Calculated properties

Crystal, Case, Method, Remark, Gibbs energy barrier at 80 °C (largest rise from the reactants or any minimum reached first) [kJ/mol], "Log10 of the Eyring rate per bond in s⁻¹ (80 °C, 1 mol/L of etchant)"
aqueous cleavage of the Si-O bond of Si(OH)3-OB(OH)3⁻ (a cluster model of borosilicate glass) by water (helped by NH3), "associative attack at 1 molar etchant, with 3 more water molecules included explicitly", ωB97M-V/SMD//B3LYP-D4, this method missed its lab check; the change with temperature is unreliable, 77.1, 1.5